Simulation summary

Crystal	Symmetry	Case	Method	Remark	Result
surface-bound MoBr4 on (10-11)-oriented hexagonal MoSi2 with silicon termination	-	-	r2SCAN+rVV10//rev-vdW-DF2	the same calculation in rev-vdW-DF2 missed its lab check; the surface itself rearranges	adsorbate binding energy (negative = attractive) -3.30 eV; formation energy relative to Mo(s), HBr(g) and H2(g) -4.53 eV
In (indium)	I4/mmm, No. 139	body-centred tetragonal structure, in tension along [110], other stresses relaxed	r²SCAN	in r2SCAN the structure is unstable, or nearly so, even before it's strained	spacing of the In-In neighbours stretched most by the load at 0% strain in tension 3.227 Å; spacing of the In-In neighbours stretched most by the load at 1% strain in tension 3.241 Å; spacing of the In-In neighbours stretched most by the load at 1.75% strain in tension 3.256 Å; spacing of the In-In neighbours stretched most by the load at 2.1% strain in tension 3.262 Å; spacing of the In-In neighbours stretched most by the load at 2.5% strain in tension 3.270 Å
bare Cu(111)	-	tetrakis(dimethylamido)hafnium adsorbed on a full inhibitor layer of butanethiol (bound by BuSH → C4H9S* + ½ H2; 6.1 per nm²), less one molecule per cell,, 1.48 nm² cell	transition-state theory on optB88-vdW//r2SCAN+rVV10	not checked against measurements; with estimated vibrations	lg(k_des/s⁻¹), molecular desorption, T = 150 °C 9.3; lg(k_des/s⁻¹), molecular desorption, T = 250 °C 11.2; lg(k_des/s⁻¹), molecular desorption, T = 350 °C 12.4
slab model of the orthorhombic Pca21 HfO2 (111) surface (free-standing, 5 cation layers)	-	polar axis [001], coverage of 2 H2O per 45 Å² on each face, with 1 H⁺ per 45 Å² shifted from the positive face to the negative face	PBEsol on r2SCAN+rVV10 geometries	not checked against measurements; sensitive to the arrangement of H	electron potential energy in vacuum outside the positive polar surface minus that outside the negative one -0.32 eV
an isolated pair of neutral Ni and Zr atoms	-	lowest electronic state found, classical scattering by the repulsive part of the potential, Ni striking Zr at rest, by laboratory energy	scalar-relativistic r2SCAN	not checked against measurements	nuclear contribution to the stopping cross section at 164 eV 286 eV Å²; nuclear contribution to the stopping cross section at 493 eV 554 eV Å²; nuclear contribution to the stopping cross section at 1643 eV 1070 eV Å²; nuclear contribution to the stopping cross section at 4930 eV 1690 eV Å²
clean W(110)	-	reaction HfCl4 → HfCl3* + Cl* at a full inhibitor layer of CF3COOH (bound by CF3COOH → C2OF3* + O* + ½ H2; 3.4 per nm²), lateral cell area: 1.48 nm²	rev-vdW-DF2//r2SCAN+rVV10	not checked against measurements	reaction energy from the separated reactants to the adsorbed products -1.34 eV
amorphous 3:1:1 indium-gallium-zinc oxide	-	O atom (of a hydroxyl; neighbours Zn at 1.99 Å (which has 4 O), In at 2.13 Å (5 O), Zn at 2.41 Å (5 O); H at 1.000 Å; 1.0 Å from the defect) at interstitial H (charge +1; as a hydroxyl; nearest metals Zn at 2.4 Å, Zn at 2.4 Å, In at 2.6 Å, Zn at 2.8 Å and Zn at 2.9 Å)	r2SCAN ΔSCF	a learned potential made the glass; without the cell's charged background, about 0.2 eV higher per unit of positive charge	XPS chemical shift ΔE_b of the O 1s level relative to its mean in the defect-free film 1.35 eV
hydroxylated α-cristobalite SiO2(101) (single silanols, 4.9 OH/nm²)	-	band of the Si-O stretch of OH bonded to Si (mixed with the bend of OH bonded to Si; motion of the slab's own bonds; the lower in wavenumber of 2 such; one mode per cell) at the reacting site after the step O-H* + MoOCl4 → O-MoOCl3* + HCl, lateral cell size 1.6 nm²	r2SCAN+rVV10	the product may have lower forms	d_avg of the bonds involved in the stretching mode 1.633 Å; bond-parallel Cartesian force constant k_∥ between the two bonded atoms 25.4 eV/Å²
CCCHCHC(C)CC(a) → CHCHCC(a) + CCCC(a) on the ruthenium (10-15) surface	-	-	r2SCAN+rVV10//rev-vdW-DF2	not checked against measurements	energy change of the surface reaction, each species adsorbed on its own 0.12 eV
acetone adsorbed on Si(100)-(2×1), with one H on each dimer atom	-	non-dissociative adsorption, θ = 0.85 nm⁻²	r2SCAN+rVV10	at best metastable, as a reacted form is lower in r2SCAN+rVV10	Bader charge on the adsorbate (net, positive for electron loss) -0.02 e; adsorption-induced vacuum level shift -0.79 eV
gas-phase reaction WCl5 + SiF(OH)(OSiH3)2 → W(OSiF(OSiH3)2)Cl4 + HCl	-	second reactant: a molecular model of a silanol beside a fluoride; surface modeled: silica	transition-state theory with Eckart tunneling on ωB97M-V//ωB97X-D3(BJ)	not checked against measurements; overstated, as the saddle lies below the reactants; strong spin-orbit coupling is left out	log10 of the per-collision reaction probability at 100 °C in the high-pressure limit -6.4; log10 of the per-collision reaction probability at 200 °C in the high-pressure limit -6.6; log10 of the per-collision reaction probability at 300 °C in the high-pressure limit -6.7; log10 of the per-collision reaction probability at 400 °C in the high-pressure limit -6.7
clean Mo(110)	-	reaction Mo(NtBu)2(NMe2)2 → Mo(NtBu)2(NMe2)* + NMe2* (Mo(NtBu)2(NMe2)2 = bis(tert-butylimido)bis(dimethylamido)molybdenum) at a full inhibitor layer of acetic acid (bound by AcOH → C2H3O* + O* + ½ H2; 3.9 per nm²), lateral cell area: 1.54 nm²	optB88-vdW//r2SCAN+rVV10	not checked against measurements; from a constrained structure, not a true saddle	transition-state energy referenced to the reactants at infinite separation 0.91 eV; transition-state energy relative to the adsorbed state 2.12 eV; E_TS(inhibited) − E_TS(uninhibited), each at its best site 4.93 eV
ZnO (wurtzite, P6_3mc)	-	(0001) film, ε_xx = ε_yy = 0%, lowest unconstrained switching pathway found, 48 f.u. switched	PBEsol	not checked against measurements	activation barrier for ferroelectric switching 61.4 meV per formula unit
cubic gallium antimonide	-	H interstitial (H_i)	HSE06	-	most positive thermodynamically stable charge state 1 e; lowest stable charge state -1 e
sinoite (disilicon dinitride oxide)	-	nitrogen–silicon divacancy (V_N–V_Si), charge 0, spin 1/2, about C1 symmetry, nucleus: N with 2 Si at 1.71 to 1.72 Å, with the most spin	PBEsol on HSE06 geometries	-	¹⁴N isotropic hyperfine coupling constant 18.7 MHz; ¹⁴N dipolar HFCC A_dip (A∥ = A_iso + 2A_dip) 34.4 MHz; ¹⁴N quadrupole coupling constant e²qQ/h 4.66 MHz; atomic spin population (Voronoi partitioning) 0.754 electrons
gaseous InH2I⁻	-	doublet, anion of: dihydridoiodoindium	ωB97X-D3(BJ)	-	zero-point vibrational energy 0.300 eV
the aqueous cleavage of the Sn-O bond of Sn(OH)3-OSn(OH)3 (a cluster model of SnO2) by acid hydrolysis with H3O⁺	-	6 further explicit waters, etchant at 1 mol/L, hydrolysis	ωB97M-V/SMD//B3LYP-D4	this method missed its lab check; the change with temperature is unreliable; the metal has fewer neighbors than in many solids, so may react far more easily than its film; the metal may hold too few waters; ωB97M-V's barriers on metals are below measured ones; forms with a further bridge, which can be much lower, were left out	Gibbs free energy barrier at 80 °C (largest rise from the reactants or any preceding minimum) 42.7 kJ mol⁻¹; log10 of the per-bond transition state theory rate in s⁻¹ at 80 °C in 1 M etchant 6.5; Gibbs free energy barrier at 160 °C (largest rise from the reactants or any preceding minimum) 43.0 kJ mol⁻¹; log10 of the per-bond transition state theory rate in s⁻¹ at 160 °C in 1 M etchant 7.8
gas-phase reaction Al(NMe2) → Al + NMe2	-	-	r2SCAN-D4//PBE0-D3(BJ)	not checked against measurements	bond dissociation enthalpy at 298 K 347.4 kJ mol⁻¹
low-density a-InGaZnO4 model with ρ = 5.24 g·cm⁻³	-	In atom (bonded to 5 O; 3.89 Å from the defect) at interstitial H (charge +1; as a hydroxyl; nearest metals Zn at 2.7 Å, Zn at 2.7 Å, Zn at 2.7 Å, Zn at 3.5 Å and In at 3.8 Å)	LAK on r2SCAN geometries	such values missed their lab check, which had only other elements; a learned potential made the glass	C_Q(¹¹⁵In) 232 MHz
amorphous 1:4:1 indium-gallium-zinc oxide	-	O atom (neighbours Ga at 1.82 Å (which has 3 O), Ga at 1.85 Å (4 O), Zn at 2.10 Å (5 O); 3.15 Å from the defect) at an O vacancy (charge +1; the missing O was bonded to 3 Ga; nearest metals Ga at 1.7 Å, Ga at 1.9 Å, Ga at 2.6 Å, Zn at 3.4 Å and Ga at 3.4 Å)	LAK on r2SCAN geometries	not checked against measurements; a learned potential made the glass; this form is never the stable one in HSE06	¹⁷O isotropic hfcc -20.6 MHz; smallest-magnitude principal component of the oxygen-17 hyperfine interaction -7.0 MHz; intermediate-magnitude principal component of the oxygen-17 hyperfine interaction -7.3 MHz; ¹⁷O hyperfine principal value (largest in magnitude) -47.4 MHz
wurtzite aluminum nitride	P63mc, No. 186	substitutional Se on the N site (Se_N), lowest formation energy configuration for each q	HSE06	not checked against measurements	(+1/0) charge transition level above the VBM at -1.5% hydrostatic volume change 5.243 eV; (+1/0) charge transition level above the VBM at +1.5% hydrostatic volume change 5.147 eV; CTL (+1/0) referenced to the valence band edge, -2% in-plane biaxial strain on (001) 5.361 eV; CTL (+1/0) referenced to the valence band edge, +2% in-plane biaxial strain on (001) 4.995 eV; (+1/0) charge transition level above the VBM at -1% strain under uniaxial stress along [100], most favorable defect orientation 5.221 eV; (+1/0) charge transition level above the VBM at +1% strain under uniaxial stress along [100], most favorable defect orientation 5.154 eV
a-GaZnO (Ga:Zn = 1:1)	-	Ga atom (bonded to 5 O; 2.82 Å from the defect) at an O vacancy holding one H (charge -1; as H on metal; the missing O was bonded to 3 Ga; nearest metals Ga at 1.8 Å, Ga at 1.9 Å, Ga at 2.3 Å, Zn at 3.1 Å and Zn at 3.2 Å)	HSE06 on r2SCAN geometries	such values missed their lab check; a learned potential made the glass; metals trap two of the electrons, and in HSE06 such forms are almost never as stable as charge +1	NQCC C_Q for Ga-71 -20.4 MHz
Pt segregated to the coincidence interface between Mo(001) and TiN(001)	-	A = 0.79 nm² per solute, coincidence lattice of 8:9 surface meshes, azimuthal rotation 45°, TiN strained by -0.7% and -0.7%	PBEsol	not checked against measurements; an idealized interface, with no sites tried inside the TiN	E_seg,min (from a bulk Mo substitutional site, negative if bound) -2.67 eV
bond-breaking step that turns adsorbed Al(CH2CHCH2)Cl into adsorbed Al(CH2CHCH2) plus chlorine adatom on Al/Rh-terminated RhAl(110)	-	-	harmonic transition-state theory on r2SCAN+rVV10//rev-vdW-DF2	the same calculation in rev-vdW-DF2 missed its lab check on barriers	log10 of the forward rate coefficient in s⁻¹ at 200 °C 7.1; log10 of the forward rate coefficient in s⁻¹ at 300 °C 8.2; log10 of the forward rate coefficient in s⁻¹ at 400 °C 9.0; log10(k_rev/s⁻¹) at 300 °C, per site at unit coverages 11.5
Si30C10O55H30 model of organosilicate glass (SiCOH) with a methyl-to-silicon ratio of 1:3	-	one N2 molecule	r2SCAN+rVV10	not checked against measurements; the glass is a bond-switching model; in some cells what the saddle joins is unconfirmed, or the top is approximate, as no saddle converged, or the barrier is only a lower bound for its path	median percolation barrier for permeation through 5 glass cells, each measured from the free gas 0.40 eV; E_top − E_gas for permeation, ZPE included (highest point of the easiest path through the glass above the free-gas level, 5-cell median) 0.44 eV
oxidation of the Si-Ge bond in the SiGe cluster model SiF3-GeH3 by aqueous peracetic acid	-	stepwise oxidation mechanism, 3 additional explicit waters, etchant concentration 1 mol/L	B3LYP-D4/C-PCM	this method missed its lab check; ωB97M-V's barriers for Ge and SiGe are far above those from measured etch rates	free energy difference at 25 °C between the two points that fix the ωB97M-V barrier (upper minus lower) 29.0 kJ mol⁻¹
GaN (gallium nitride)	P63mc, No. 186	wurtzite, (0001)[1-100] shear at a fixed hydrostatic pressure of 8 GPa, other stress components relaxed, stress and strain relative to the hydrostatic state	HSE06 on r2SCAN geometries	not checked against measurements	theoretical strength in shear τ_th (estimated at the strain of the r²SCAN stress peak) 21.2 GPa
β-silicon nitride	-	Mg–vacancy defect pair (Mg_Si–V_N), charge 0, spin 1/2, on the N site with 3 Si at a mean 1.73 Å, about Cs symmetry, nucleus: Si with 3 N at 1.69 Å, with the most spin	r2SCAN on HSE06 geometries	this charge is never the stable one	atomic spin population (Voronoi partitioning) 0.260 electrons
amorphous In-Ga-Zn oxide (In:Ga:Zn = 1:1:4)	-	O atom (bonded to 4 Zn; to 3 Zn without the defect; 2.76 Å from the defect) at an O vacancy holding two H (charge +2; as one H on metal and a hydroxyl; the missing O was bonded to 4 Zn; nearest metals Zn at 2.0 Å, Zn at 2.3 Å, Zn at 2.3 Å, Zn at 2.3 Å and Zn at 3.5 Å)	HSE06 on r2SCAN geometries	such values missed their lab check; a learned potential made the glass	¹⁷O QCC (C_Q) 3.37 MHz
Ca/Hf co-substituted wurtzite AlN with cation-site fractions of 16.7% Ca and 16.7% Hf	-	(0001) film, biaxial strain ε = -1%, one quasi-random cation arrangement in an Al32Ca8Hf8N48 cell	LDA	not checked against measurements	ε_11^S (static, ⊥ c) 10.02; ε_zz (static, z ∥ c) at constant strain 12.43
aqueous cleavage of the Si-Si bond of SiH3-SiH3 (a cluster model of silicon) by water (helped by F⁻)	-	with 3 extra water molecules treated explicitly, 1 mol L⁻¹ etchant, direct pathway involving no adduct	r2SCAN-D4/SMD//B3LYP-D4	this method missed its lab check; the change with temperature is unreliable; rough, as its top isn't a saddle	log10 of the per-bond transition state theory rate in s⁻¹ at 80 °C in 1 M etchant -4.5
N on O's site in amorphous In-Ga-Zn oxide (In:Ga:Zn = 3:1:2)	-	at an O site originally bonded to Zn at 1.93 Å, Zn at 1.94 Å, In at 2.05 Å	HSE06	a learned potential made the glass; not checked against measurements, and a related check on crystals missed; a single hole may be bound too weakly; one site in one model	effective correlation energy U 0.54 eV